formula & system & functional & remark & result \\
\hline
planar-constrained hexagonal h-AlN with 8.33% of the cations replaced by Sc & on a wurtzite-phase (0001) template at +1% epitaxial strain, single quasirandom Al$_{44}$Sc$_4$N$_{48}$ supercell & GGA-PBEsol & the same calculation in HSE06 missed its lab check & calculated band gap (counting any defect levels) 2.5 eV \\
amorphous InGaZnO4 of low density (5.53 g/cm³) & O atom (bonded to 1 In and 2 Ga; 3.68 Å from the defect) at interstitial H (charge -1; as H on metal; nearest metals Ga at 1.5 Å, Ga at 2.5 Å, Zn at 2.8 Å, Ga at 3.3 Å and Ga at 3.4 Å) & r²SCAN & such values missed their lab check; a learned potential made the glass; usually not the lowest form at this charge; includes a lasting rearrangement of the glass & quadrupole coupling C_Q of ¹⁷O 5.46 MHz; field-gradient asymmetry η 0.69 \\